Q: What does GFN1-xTB (tight binding) give for Ge4Si3C [R3m]?
A: The mean atomic volume is 21 Å³/atom.

Task: estimate the rigid-ion Morse (force field) result for Sr$_{4}$Zr$_{3}$SnO$_{12}$ [P4/mmm, tetragonal] (under 2 GPa pressure).
Answer: mean atomic volume 14 Å³/atom

Q: What does PBEsol give for CdZn$_{3}$O$_{4}$ [P-4m2, tetragonal]?
A: The mean atomic volume is 13 Å³/atom.

Task: estimate the MEAM (force field) result for CoNi [R-3m].
Answer: mean atomic volume 11 Å³/atom

Task: estimate the PBEsol result for LaPd$_{2}$GeSb [P4/nmm, tetragonal].
Answer: mean atomic volume 20 Å³/atom

Task: estimate the N12 result for SrRuTeO$_{6}$ [P-31c, trigonal].
Answer: mean atomic volume 14 Å³/atom

Task: estimate the r2SCAN+D3(BJ) result for HfSeHBr [R3m, rhombohedral].
Answer: mean atomic volume 19 Å³/atom

Q: What does rev-vdW-DF2 give for ZrSnTe$_{10}$ [Amm2, orthorhombic] (under 4 GPa pressure) (remark: doubtful: it relaxed to a cell whose proportions differ from the given one's by over 8%)?
A: The mean atomic volume is 30 Å³/atom.